Calculated properties

baddeleyite-type HfO₂, sulfur–barium defect pair (S_{O}–Ba_{Hf}), charge -1, spin 1/2, on the O site with 3 Hf at a mean 2.08 Å, about C1 symmetry, nucleus: Hf with 7 O at 2.05 to 2.29 Å, 3.39 Å from the atom with the most spin | HSE06 (remark: this charge is never the stable one; the isotropic part lacks core polarization) | principal ¹⁷⁷Hf hyperfine value (smallest in size) -8.73 MHz | principal ¹⁷⁷Hf hyperfine value (middle in size) -9.15 MHz | principal ¹⁷⁷Hf hyperfine value (largest in size) -9.96 MHz